First-principles data

According to r2SCAN+rVV10 shifted to the HSE06 gap, P<sub>2</sub>N<sub>6</sub>H<sub>10</sub>S in P2<sub>1</sub>/c, monoclinic has a n at 589 nm along the indicatrix axis 14° from the crystallographic c axis of 1.75, a refractive index at 589 nm for light polarized along b of 1.79 and a RI at 589 nm (vibration direction 31° from a) of 1.79. At the r2SCAN shifted to the HSE06 gap level, LaScIrO6 in P-31c shows an ordinary-ray index of refraction at a wavelength of 589 nm of 2.94 and a c-axis refractive index at 589 nm of 2.77. At the r2SCAN shifted to the HSE06 gap level, Li<sub>2</sub>BiCO<sub>7</sub>P in P2<sub>1</sub>, monoclinic shows a n (λ = 589 nm, E nearly ⊥ bc) of 1.76, a refractive index at 589 nm for light polarized along b of 1.77 and a n at 589 nm along the indicatrix axis 9° from the crystallographic c axis of 1.86. According to r2SCAN+U shifted to the HSE06 gap, CaMg30CoO32 in P4/mmm has an ordinary-ray index of refraction at a wavelength of 589 nm of 1.71 and a c-axis refractive index at 589 nm of 1.72. According to r2SCAN+U shifted to the HSE06 gap, UCaNaBr<sub>6</sub> in P-31c, trigonal has an ordinary-ray index of refraction at a wavelength of 589 nm of 1.85 and a c-axis refractive index at 589 nm of 1.82. According to r2SCAN+U+rVV10 shifted to the HSE06 gap, VBiCsCl<sub>6</sub> in P312, trigonal has an ordinary-ray index of refraction at a wavelength of 589 nm of 1.85 and a c-axis refractive index at 589 nm of 1.80. At the r2SCAN+rVV10 shifted to the HSE06 gap level, C6H8Cl4N4Pt in C2/c shows a refractive index at 589 nm for light polarized along b of 1.87, a n at 589 nm along the indicatrix axis 37° from the crystallographic c axis of 1.88 and a RI at 589 nm (vibration direction 33° from a) of 2.01. At the r2SCAN+rVV10 shifted to the HSE06 gap level, RhCuF<sub>5</sub> in C2/c, monoclinic shows a refractive index at 589 nm for light polarized along b of 1.64, a RI at 589 nm (vibration direction 29° from a) of 1.74 and a n at 589 nm along the indicatrix axis 44° from the crystallographic c axis of 1.87. According to r2SCAN shifted to the HSE06 gap, ZrLaF<sub>7</sub> in P2<sub>1</sub>, monoclinic has a RI at 589 nm (vibration direction 11° from a) of 1.47, a refractive index at 589 nm for light polarized along b of 1.48 and a n at 589 nm along the indicatrix axis 24° from the crystallographic c axis of 1.49. At the r2SCAN+U shifted to the HSE06 gap level, La4Co3MnO12 in P-1 shows a n (λ = 589 nm, E at 30° to b) of 2.09, a n at 589 nm along the indicatrix axis 33° from the crystallographic c axis of 2.25 and a RI at 589 nm (vibration direction 35° from a) of 2.27. At the r2SCAN shifted to the HSE06 gap level, GaHo<sub>3</sub>O<sub>6</sub> in Cmc2<sub>1</sub>, orthorhombic shows a refractive index at 589 nm for light polarized along a of 1.93, a refractive index at 589 nm for light polarized along b of 1.93 and a c-axis refractive index at 589 nm of 1.96. According to r2SCAN+rVV10 shifted to the HSE06 gap, Pu<sub>2</sub>UTl<sub>2</sub>S<sub>6</sub> in C2/m, monoclinic has a refractive index at 589 nm normal to the ab plane of 2.46, a refractive index at 589 nm for light polarized along b of 3.41 and a refractive index at 589 nm for light polarized along a of 4.02. According to r2SCAN shifted to the HSE06 gap, brookite (TiO<sub>2</sub>) has a refractive index at 589 nm for light polarized along a of 2.43, a refractive index at 589 nm for light polarized along b of 2.53 and a c-axis refractive index at 589 nm of 2.43. Measurements on it find a refractive index of 2.64 (brookite, at 589 nm, mean over optical directions) and a refractive index of 2.7 (brookite). At the r2SCAN+rVV10 shifted to the HSE06 gap level, SbN2F5 in Immm shows a refractive index at 589 nm for light polarized along a of 1.38, a refractive index at 589 nm for light polarized along b of 1.49 and a c-axis refractive index at 589 nm of 1.41. According to r2SCAN+rVV10 shifted to the HSE06 gap, RuHCl<sub>6</sub> in C2/m, monoclinic has a RI at 589 nm (vibration direction 27° from a) of 2.47, a refractive index at 589 nm for light polarized along b of 3.87 and a n at 589 nm along the indicatrix axis 50° from the crystallographic c axis of 3.93. At the r2SCAN+rVV10 shifted to the HSE06 gap level, Ba<sub>2</sub>SiSe<sub>3</sub>S in P2<sub>1</sub>/m, monoclinic shows a RI at 589 nm (vibration direction 43° from a) of 2.36, a refractive index at 589 nm for light polarized along b of 2.40 and a n at 589 nm along the indicatrix axis 23° from the crystallographic c axis of 2.42. At the r2SCAN+rVV10 shifted to the HSE06 gap level, C<sub>6</sub>H<sub>16</sub>I<sub>4</sub>N<sub>2</sub>Pb in P2<sub>1</sub>/c, monoclinic shows a RI (589 nm, ⊥ bc plane) of 2.02, a c-axis refractive index at 589 nm of 2.12 and a refractive index at 589 nm for light polarized along b of 2.14. According to r2SCAN shifted to the HSE06 gap, Ca3Rh(CN)3 in P63/m has an ordinary-ray index of refraction at a wavelength of 589 nm of 3.81 and a c-axis refractive index at 589 nm of 2.34. According to r2SCAN shifted to the HSE06 gap, Na2OsF6 in P-31m has an ordinary-ray index of refraction at a wavelength of 589 nm of 1.54 and a c-axis refractive index at 589 nm of 1.52. According to r2SCAN shifted to the HSE06 gap, Rh<sub>3</sub>K<sub>2</sub>RbF<sub>12</sub> in R-3m, rhombohedral has an ordinary-ray index of refraction at a wavelength of 589 nm of 1.74 and a c-axis refractive index at 589 nm of 1.64. At the r2SCAN shifted to the HSE06 gap level, ZnVO3F in P21/m shows a RI (589 nm, ⊥ bc plane) of 2.12, a refractive index at 589 nm for light polarized along b of 2.33 and a c-axis refractive index at 589 nm of 2.37. According to r2SCAN+U shifted to the HSE06 gap, CoLiRbO<sub>3</sub> in Cmcm, orthorhombic has a refractive index at 589 nm for light polarized along a of 2.57, a refractive index at 589 nm for light polarized along b of 2.28 and a c-axis refractive index at 589 nm of 2.78. According to r2SCAN shifted to the HSE06 gap, TbLaLi<sub>2</sub>O<sub>2</sub>Se<sub>2</sub> in P4mm, tetragonal has an ordinary-ray index of refraction at a wavelength of 589 nm of 2.38 and a c-axis refractive index at 589 nm of 2.28. According to r2SCAN shifted to the HSE06 gap, ZnPt(CN)4 in P42/mcm has an ordinary-ray index of refraction at a wavelength of 589 nm of 1.68 and a c-axis refractive index at 589 nm of 1.82.